Calculations on a Cl atom (bonded to B) of intact adsorbed BCl3 on amorphous HfO2 with 6.7 F per nm² (coverage 0.84 per nm²) with HSE06 ΔSCF on r²SCAN+rVV10 geometries (remark: not checked against measurements; one small patch, and a learned potential made the glass; the surface is metastable, as it has a lower form) yield a core-level Cl 2p3/2 binding-energy shift (relative to Cl bonded to B in gaseous BCl3) of -2.34 eV.